Simulation summary

1. interstitial H near the GeO2/Ge(001) interface, 6.3 Å from interface 1 into the Ge, q = +1: bonded to 2 Ge, q = -1: bonded to 1 Ge: DFT-HSE06 (remark: one site in one model; a metastable level; this method missed its lab check) defect level (+1/0) above EV of germanium 0.52 eV, trap level depth Ec − Et for the +1/0 transition, relative to Ec of germanium 0.14 eV, +1/0 trap level above the valence band edge of amorphous GeO2 4.05 eV, conduction band minimum of amorphous GeO2 minus the (+1/0) charge transition level 1.14 eV